DFT results

Calculations on Ge3 Mo1 Si1 V1 in Cm with MS-PBEl (remark: doubtful: it includes the strain energy of another functional's geometry) yield a formation energy referenced to the C2/m phases of VMoSi4 and VMoGe4 of 17.22 meV atom⁻¹.
Calculations on Ge1 Mo1 Si3 V1 in Cm with MS-PBEl (remark: doubtful: it includes the strain energy of another functional's geometry) yield a formation energy referenced to the C2/m phases of VMoSi4 and VMoGe4 of 16.08 meV atom⁻¹.